Simulation summary

(OH + H)/Si(100)-(2×1) (1 OH and 1 H per dimer, all OH on the same side of the row), reaction Si-H* + MoCl5 → Si-Cl* + MoHCl4 at a full inhibitor layer of (dimethylamino)trimethylsilane (bound by SiMe3(NMe2) + H* → SiC3H9* + C2H7N; 3.4 per nm²), surface cell area 1.18 nm² by rev-vdW-DF2//r2SCAN+rVV10 (remark: not checked against measurements; from a constrained structure, not a true saddle) => transition-state energy (relative to the separated reactants) 3.30 eV, activation barrier (from the adsorbed state) 3.91 eV, shift of the transition-state energy by the inhibitor (inhibited less uninhibited surface, each at its best site) 3.56 eV
amorphous HfO<sub>2</sub> slab terminated by 6.7 F per nm², reaction [C2H6N]* + MoCl5 → Cl* + [C2H6N]MoCl4 at a full inhibitor layer of (dimethylamino)trimethylsilane (bound by SiMe3(NMe2) + F* → C2H6N* + SiC3H9F; 2.5 per nm²), surface cell area 1.19 nm² by r2SCAN+rVV10 (remark: not checked against measurements; an unconfirmed saddle; one patch of a glass that a learned potential made; the slab has a lower form) => transition-state energy (relative to the separated reactants) -0.55 eV, activation barrier (from the adsorbed state) 0.41 eV
hydroxylated (0001) surface of hexagonal La<sub>2</sub>O<sub>3</sub> with 10.0 OH groups per nm², reaction O-H* + HfCl4 → O-HfCl3* + HCl at a full inhibitor layer of butanethiol (bound by BuSH + OH* → C4H9S* + H2O; 5.8 per nm²), surface cell area 1.20 nm² by ωB97M-V//r2SCAN+rVV10 (remark: not checked against measurements; a higher saddle may lie on the way; from a constrained structure, not a true saddle; other bonds change too; the slab has a lower form; the surface has many forms, and lower ones may exist) => transition-state energy (relative to the separated reactants) 1.52 eV, activation barrier (from the adsorbed state) 1.91 eV, shift of the transition-state energy by the inhibitor (inhibited less uninhibited surface, each at its best site) 4.15 eV
Ru(EtCp)(dmpd)-exposed amorphous Ta<sub>2</sub>O<sub>5</sub> (4.7 OH·nm⁻²) carrying O-Ru(EtCp)* from reaction with O-H*, with Hdmpd released, reaction Ru(EtCp)* + H2 → RuH(EtCp)* + H* (with that H on an atom that held the fragment), surface cell area 1.27 nm² by r2SCAN+rVV10 (remark: not checked against measurements; one patch of a glass that a learned potential made; the precursor's own reaction is doubtful; the slab has a lower form) => transition-state energy (relative to the separated reactants) 0.70 eV, reaction energy (from the separated reactants to the adsorbed products) 0.04 eV
Ru(0001), with a quarter layer of O in hcp hollows (2×2), reaction [C4H9S]* + Ru(EtCp)2 → EtCp* + [C4H9S]Ru(EtCp) (Ru(EtCp)2 = bis(ethylcyclopentadienyl)ruthenium) at a full inhibitor layer of butanethiol (bound by BuSH → C4H9S* + ½ H2; 5.7 per nm²), less one molecule per cell,, 1.76 nm² cell by rev-vdW-DF2//r2SCAN+rVV10 (remark: not checked against measurements; an inhibitor lifts off the surface, over an unknown barrier; from a constrained structure, not a true saddle; the reference layer relaxed to a lower form) => transition-state energy (relative to the separated reactants) 4.70 eV, activation barrier (from the adsorbed state) 5.25 eV
amorphous Al<sub>2</sub>O<sub>3</sub> with 7.2 OH/nm², reaction [C8H11O2Si]* + Mo(CO)6 → [C8H11O2Si]Mo(CO)5* + CO at a full inhibitor layer of trimethoxy(phenyl)silane (bound by SiPh(OMe)3 + H* → SiC8H11O2* + CH4O; 1.8 per nm²), less one molecule per cell,, surface cell area 1.11 nm² by rev-vdW-DF2//r2SCAN+rVV10 (remark: not checked against measurements; one patch of a glass that a learned potential made; the slab has a lower form) => transition-state energy (relative to the separated reactants) 0.77 eV, activation barrier (from the adsorbed state) 1.43 eV, reaction energy (from the separated reactants to the adsorbed products) 0.25 eV, reaction energy (from the separated reactants to the separated products) 0.43 eV
clean (110) surface of molybdenum, reaction [C4H9S]* + MoO2Br2 → Br* + [C4H9S]MoO2Br* at a full inhibitor layer of butanethiol (bound by BuSH → C4H9S* + ½ H2; 5.9 per nm²), surface cell area 1.54 nm² by optB88-vdW//r2SCAN+rVV10 (remark: not checked against measurements; the top may be a constrained point on the way into the layer) => transition-state energy (relative to the separated reactants) 1.29 eV
amorphous SiO<sub>2</sub> with 4.1 OH/nm², reaction O-H* + Ru(tmm)(CO)3 → O-Ru(CO)3(tmm·H)* (Ru(tmm)(CO)3 = tricarbonyl(trimethylenemethane)ruthenium) at a full inhibitor layer of benzoic acid (bound by PhCOOH + OH* → C7H5O2* + H2O; 3.4 per nm²), surface cell area 1.45 nm² by ωB97M-V//r2SCAN+rVV10 (remark: not checked against measurements; from a constrained structure, not a true saddle; one patch of a glass that a learned potential made; other bonds change too; the slab has a lower form) => transition-state energy (relative to the separated reactants) 2.36 eV, activation barrier (from the adsorbed state) 3.07 eV, shift of the transition-state energy by the inhibitor (inhibited less uninhibited surface, each at its best site) 2.23 eV
bare Cu(111), reaction [C2H3O2]* + CoCp(CO)2 → [C2H3O2]Co(C5H5)(CO)* + CO (CoCp(CO)2 = dicarbonyl(cyclopentadienyl)cobalt) at a full inhibitor layer of acetic acid (bound by AcOH → C2H3O2* + ½ H2; 6.7 per nm²), less one molecule per cell,, 1.48 nm² cell by optB88-vdW//r2SCAN+rVV10 (remark: not checked against measurements; its electronic state is in doubt) => transition-state energy (relative to the separated reactants) 1.02 eV, activation barrier (from the adsorbed state) 1.80 eV
clean (110) surface of tungsten, reaction [C6H5N]H* + Hf(NMe2)4 → [C6H5N]Hf(NMe2)3* + HNMe2 (Hf(NMe2)4 = tetrakis(dimethylamido)hafnium) at a full inhibitor layer of aniline (bound by aniline → C6H6N* + ½ H2; 2.7 per nm²), surface cell area 1.48 nm² by rev-vdW-DF2//r2SCAN+rVV10 (remark: not checked against measurements) => transition-state energy (relative to the separated reactants) 0.31 eV, activation barrier (from the adsorbed state) 1.13 eV, reaction energy (from the separated reactants to the adsorbed products) -0.65 eV, reaction energy (from the separated reactants to the separated products) -0.39 eV
amorphous Si<sub>3</sub>N<sub>4</sub> with 4.3 NH<sub>2</sub> and 4.3 NH per 100 Å² of surface, reaction [C2H3O2]* + MoCp2H2 → H* + [C2H3O2]MoH(C5H5)2 (MoCp2H2 = bis(cyclopentadienyl)dihydridomolybdenum) at a full inhibitor layer of acetic acid (bound by AcOH + NH2* → C2H3O2* + NH3; 4.3 per nm²), less one molecule per cell,, surface cell area 1.16 nm² by rev-vdW-DF2//r2SCAN+rVV10 (remark: not checked against measurements; a higher saddle may lie on the way; an unconfirmed saddle; its edge-sharing tetrahedra may be unusually reactive; one patch of a glass that a learned potential made; the slab has a lower form) => transition-state energy (relative to the separated reactants) 2.31 eV, activation barrier (from the adsorbed state) 3.08 eV
clean (0001) surface of cobalt, reaction CoCp2 → C10H9Co* + H* (by C-H scission; CoCp2 = bis(cyclopentadienyl)cobalt) at a full inhibitor layer of butanethiol (bound by BuSH → C4H9S* + ½ H2; 6.1 per nm²), surface cell area 1.47 nm² by optB88-vdW//r2SCAN+rVV10 (remark: not checked against measurements; a surface atom is drawn up, over an unknown barrier; from a constrained structure, not a true saddle; its electronic state is in doubt) => transition-state energy (relative to the separated reactants) 5.01 eV, activation barrier (from the adsorbed state) 5.49 eV, shift of the transition-state energy by the inhibitor (inhibited less uninhibited surface, each at its best site) 6.03 eV
bare cubic TaN(100), distorted, reaction HfCp(OMe)3 → C8H13HfO3* + H* (by C-H scission, with the H going to the surface's N; HfCp(OMe)3 = (cyclopentadienyl)trimethoxohafnium), 1.54 nm² cell by rev-vdW-DF2//r2SCAN+rVV10 (remark: r2SCAN+rVV10 missed its lab check on barriers; a structure isn't fully relaxed; its electronic state is in doubt; the ideal slab's distortion is peculiar to this cell) => transition-state energy (relative to the separated reactants) -2.67 eV
clean TiN (100) facet, reaction Mo(PhEt)2 → Mo(PhEt)* + PhEt* (Mo(PhEt)2 = bis(ethylbenzene)molybdenum) at a full inhibitor layer of butanal (bound by butanal → C4H7O* + ½ H2; 5.6 per nm²), less one molecule per cell,, surface cell area 1.78 nm² by rev-vdW-DF2//r2SCAN+rVV10 (remark: not checked against measurements; from a constrained structure, not a true saddle) => transition-state energy (relative to the separated reactants) 7.77 eV, shift of the transition-state energy by the inhibitor (inhibited less uninhibited surface, each at its best site) 7.56 eV
disordered RuO2 layer on Ru(0001), with 3.8 OH per nm² (a model of ruthenium's native oxide), reaction O-H* + Ru(EtCp)2 → O-Ru(EtCp)* + EtCpH (Ru(EtCp)2 = bis(ethylcyclopentadienyl)ruthenium) at a full inhibitor layer of aniline (bound by aniline + OH* → C6H6N* + H2O; 3.8 per nm²), less one molecule per cell,, 1.57 nm² cell by rev-vdW-DF2//r2SCAN+rVV10 (remark: not checked against measurements; its electronic state is in doubt; one patch of a glass that a learned potential made) => transition-state energy (relative to the separated reactants) 1.21 eV, activation barrier (from the adsorbed state) 2.33 eV, shift of the transition-state energy by the inhibitor (inhibited less uninhibited surface, each at its best site) 0.75 eV, reaction energy (from the separated reactants to the adsorbed products) 0.84 eV, reaction energy (from the separated reactants to the separated products) 1.20 eV
wurtzite CoO(0001) with 5.7 bridging OH per nm² (a model of native cobalt oxide), reaction O-[C6H11]* + MoCl5 → O-MoCl4* + [C6H11]Cl* at a full inhibitor layer of 3-hexyne (bound by hexyne + H* → C6H11*; 2.8 per nm²), less one molecule per cell,, surface cell area 1.40 nm² by r2SCAN+rVV10 (remark: not checked against measurements; an unconfirmed saddle; its electronic state is in doubt) => transition-state energy (relative to the separated reactants) -0.45 eV, activation barrier (from the adsorbed state) 2.68 eV